[DFT (LDA)] Ti-Au-Rh compound Ti3AuRh2 (space group P4/mmm, no. 123) (remark: doubtful: it includes the strain energy of another functional's geometry): formation energy = -0.62 eV/atom
[RPA@r2SCAN] Mg2GaBiO6 (space group R3): formation energy = -2.07 eV/atom
[PET-OMat-S (machine-learned potential)] Mg2Mn2S3Se (space group R3m, no. 160) (remark: not the ground state): formation energy = -0.95 eV/atom
[DFT-HSE06] Ti3Ru3Ir2RhAl3 (space group Imm2, no. 44): formation energy = -1.26 eV/atom